Task: estimate the HSE06+D3(BJ) result for AlPSiSe (space group P3m1) (on the lattice of AlAsSiSe).
Answer: calculated band gap 1.4 eV